Within r2SCAN meta-GGA, Hg2Zn3Se2STe2 (space group No. 8) is found to have an energy of mixing from Hg2Zn3Se3Te2 and Hg2Zn3S3Te2 in the Cm structure of 0.165 meV/atom.